Computed values

According to r2SCAN, an unsupported (010) film with a thickness of 0.62 nm, made of titanium disilicide (space group Fddd) (a < b < c, 9 atomic layers thick, both surfaces Si-terminated and cut 0.72 Å above the next Ti layer, ordered N adlayer of 4.9 atoms/nm² on the top surface, transport along [100] at 300 K) (remark: not checked against measurements; partly reconstructed from the ideal cut) has a ballistic conductance divided by width (G<sub>b</sub>/W) of 2.33 G₀/nm, a specific ballistic conductance G<sub>b</sub>/A of 0.292 ×10¹⁵ S/m², a ballistic conductance per unit area relative to bulk of 0.436, a σ/σ<sub>bulk</sub> in the constant relaxation time approximation with τ = τ<sub>bulk</sub> of 0.211 and a ballistic conductance relative to the clean film along the same crystal direction of 0.579. According to RPBE on rescaled r²SCAN geometries, an unsupported (110) film with a thickness of 0.64 nm, made of triniobium aluminide (space group Pm-3n) ([1-10] transport at 300 K, 7 atomic layers, two Nb-terminated surfaces with an as-cut outer Nb–Al interlayer distance of 0.92 Å) (remark: not checked against measurements) has a ballistic conductance divided by width (G<sub>b</sub>/W) of 3.94 G₀/nm, a specific ballistic conductance G<sub>b</sub>/A of 0.471 ×10¹⁵ S/m², a ballistic conductance per unit area relative to bulk of 0.476 and a σ/σ<sub>bulk</sub> in the constant relaxation time approximation with τ = τ<sub>bulk</sub> of 0.508. At the RPBE on rescaled r²SCAN geometries level, an unsupported (100) film with a thickness of 0.67 nm, made of niobium phosphide (space group I4<sub>1</sub>md) (slab of 4 atomic layers, ordered O adlayer (2.6 atoms/nm²) on the top surface, 300 K, transport along [001]) (remark: not checked against measurements; functionals differ widely on its moments) shows a ballistic-limit G/W (chemical potential shift Δμ = -0.2 eV) of 1.25 G₀/nm, a ballistic-limit G/W (chemical potential shift Δμ = -0.1 eV) of 1.63 G₀/nm, a ballistic-limit G/W (chemical potential shift Δμ = +0.1 eV) of 2.04 G₀/nm and a ballistic-limit G/W (chemical potential shift Δμ = +0.2 eV) of 1.67 G₀/nm. According to RPBE on rescaled r²SCAN geometries, an unsupported (110) film with a thickness of 1.46 nm, made of platinum dialuminide (space group Fm-3m) (number of atomic layers: 7, T: 300 K, transport axis: [001]) (remark: not checked against measurements) has a ballistic conductance divided by width (G<sub>b</sub>/W) of 13.2 G₀/nm, a specific ballistic conductance G<sub>b</sub>/A of 0.690 ×10¹⁵ S/m², a ballistic conductance per unit area relative to bulk of 0.768 and a σ/σ<sub>bulk</sub> in the constant relaxation time approximation with τ = τ<sub>bulk</sub> of 0.554. At the PBEsol + non-self-consistent spin-orbit coupling on rescaled r²SCAN geometries level, an unsupported (110) film with a thickness of 0.83 nm, made of osmium monosilicide (space group Pm-3m) (number of atomic layers: 4, T: 300 K, transport axis: [1-10]) (remark: not checked against measurements) shows a ballistic-limit G/W (chemical potential shift Δμ = -0.2 eV) of 5.97 G₀/nm, a ballistic-limit G/W (chemical potential shift Δμ = -0.1 eV) of 6.12 G₀/nm, a ballistic-limit G/W (chemical potential shift Δμ = +0.1 eV) of 5.24 G₀/nm and a ballistic-limit G/W (chemical potential shift Δμ = +0.2 eV) of 4.46 G₀/nm. According to r2SCAN, an unsupported (100) film with a thickness of 0.45 nm, made of hafnium nitride (space group Fm-3m) (number of atomic layers: 2, T: 300 K, transport axis: [001]) (remark: not checked against measurements) has a ballistic conductance divided by width (G<sub>b</sub>/W) of 7.31 G₀/nm, a specific ballistic conductance G<sub>b</sub>/A of 1.26 ×10¹⁵ S/m², a ballistic conductance per unit area relative to bulk of 1.17 and a σ/σ<sub>bulk</sub> in the constant relaxation time approximation with τ = τ<sub>bulk</sub> of 0.815. According to PBEsol + non-self-consistent spin-orbit coupling on rescaled r²SCAN geometries, an unsupported (100) film with a thickness of 0.73 nm, made of AlPt (space group P2<sub>1</sub>3) (6 atomic layers, Al/Pt termination on both surfaces, each cut 0.92 Å above the next Al/Pt layer, ordered N adlayer on the top surface at 4.2 atoms/nm², T = 300 K, transport along the lower-conductance in-plane <100> direction) (remark: not checked against measurements) has a ballistic-limit G/W (chemical potential shift Δμ = -0.2 eV) of 2.61 G₀/nm, a ballistic-limit G/W (chemical potential shift Δμ = -0.1 eV) of 2.45 G₀/nm, a ballistic-limit G/W (chemical potential shift Δμ = +0.1 eV) of 3.18 G₀/nm and a ballistic-limit G/W (chemical potential shift Δμ = +0.2 eV) of 2.47 G₀/nm. At the r2SCAN level, an unsupported (110) film with a thickness of 0.85 nm, made of purple plague (space group Fm-3m) (number of atomic layers: 4, T: 300 K, transport axis: [001]) (remark: not checked against measurements) shows a ballistic conductance divided by width (G<sub>b</sub>/W) of 7.55 G₀/nm, a specific ballistic conductance G<sub>b</sub>/A of 0.689 ×10¹⁵ S/m², a ballistic conductance per unit area relative to bulk of 0.939 and a σ/σ<sub>bulk</sub> in the constant relaxation time approximation with τ = τ<sub>bulk</sub> of 0.668.